Computed values

## ordered Cd0.125Hg0.875Te (C2/m), at p = 0.5 GPa
DFT (PBEsol) results
DOS near EF (about ±0.4 eV): 0.490 states/eV per atom

## BaEuAg2Cu2Ge4 (C222)
DFT (r2SCAN) results
magnetic moment: 0.68 Bohr magnetons per atom

## Ba3GeO (Pm-3m)
SevenNet-0 (machine-learned potential) results
compression modulus: 37 GPa

## MgGaScSe2STe (P1)
DFT (r2SCAN) results
heat of formation: -1.17 eV per atom

## SrCaPd2O6 (Amm2), -0.8% uniaxial strain along [010]
MACE-MPA-0 (machine-learned potential) results
cell volume per atom: 12.1 A^3/atom

## Cu3PSSe3 (Cm)
PET-OMAD-S (machine-learned potential) results
lowest optical phonon frequency at Γ (imaginary shown as negative): 59.04 cm⁻¹

## tungsten nickel phosphide (WNiP) (P-62m), -3.6% uniaxial strain parallel to [0001]
DFT (r2SCAN) results
average lateral strain: 1.359 %

## WRu4NiAl2 (R-3m), -1.2% biaxial strain in the (10-10) plane
hybrid DFT (HSE06) results
DOS near EF (about ±0.2 eV): 0.439 states/eV per atom
energy difference ΔE with respect to the unstrained lattice: 6.233 meV per atom
mean biaxial stress (tension positive): -6.378 GPa